Calculated properties

Crystal & System & Method & Remark & Result \\
\hline
gaseous SiF3Br & name: bromotrifluorosilane & ωB97M-V//ωB97X-D3(BJ) & - & Si 3s share of the extra electron's orbital in the relaxed anion 34 %; Br 4p share of the extra electron's orbital in the relaxed anion 26 %; Si 3p share of the extra electron's orbital in the relaxed anion 20 %; F 2p share of the extra electron's orbital in the relaxed anion 12 %; share of the extra electron's orbital in the relaxed anion that lies outside the free atoms' occupied shells 7 %; root-mean-square radius of the extra electron's orbital in the relaxed anion 2.0 Å \\
gaseous SiF(OH)2 & name: fluorodihydroxosilicon & ωB97M-V//ωB97X-D3(BJ) & - & Si 3s share of the extra electron's orbital in the relaxed anion 36 %; Si 3p share of the extra electron's orbital in the relaxed anion 34 %; O 2p share of the extra electron's orbital in the relaxed anion 11 %; H 1s share of the extra electron's orbital in the relaxed anion 6 %; F 2p share of the extra electron's orbital in the relaxed anion 5 %; share of the extra electron's orbital in the relaxed anion that lies outside the free atoms' occupied shells 5 % \\
gaseous SiF2ClBr & name: bromochlorodifluorosilane & ωB97M-V//ωB97X-D3(BJ) & - & Si 3s share of the extra electron's orbital in the relaxed anion 31 %; Br 4p share of the extra electron's orbital in the relaxed anion 22 %; Si 3p share of the extra electron's orbital in the relaxed anion 19 %; Cl 3p share of the extra electron's orbital in the relaxed anion 15 %; F 2p share of the extra electron's orbital in the relaxed anion 4 %; share of the extra electron's orbital in the relaxed anion that lies outside the free atoms' occupied shells 6 % \\
gaseous SiF3(OMe) & name: trifluoro(methoxy)silane & ωB97M-V//ωB97X-D3(BJ) & the ion is at best metastable & Si 3s share of the extra electron's orbital in the relaxed anion 31 %; Si 3p share of the extra electron's orbital in the relaxed anion 27 %; F 2p share of the extra electron's orbital in the relaxed anion 12 %; O 2p share of the extra electron's orbital in the relaxed anion 11 %; share of the extra electron's orbital in the relaxed anion that lies outside the free atoms' occupied shells 13 %; root-mean-square radius of the extra electron's orbital in the relaxed anion 1.8 Å \\
gaseous SiF2(OSiMe3) & name: difluoro(trimethylsiloxo)silicon & ωB97M-V//ωB97X-D3(BJ) & - & Si 3s share of the extra electron's orbital in the relaxed anion 40 %; Si 3p share of the extra electron's orbital in the relaxed anion 38 %; F 2p share of the extra electron's orbital in the relaxed anion 13 %; O 2p share of the extra electron's orbital in the relaxed anion 4 %; root-mean-square radius of the extra electron's orbital in the relaxed anion 1.7 Å \\